Formula & Symmetry & Method & Remark & ΔH$_{mix}$ relative to IrNiCu (P3m1) and IrPtCu (P3m1) [meV/atom] \\
\hline
Ir$_3$NiPt$_2$Cu$_3$ & P31m & DFT-PBEsol & doubtful: it includes the strain energy of another functional's geometry & -12.27 \\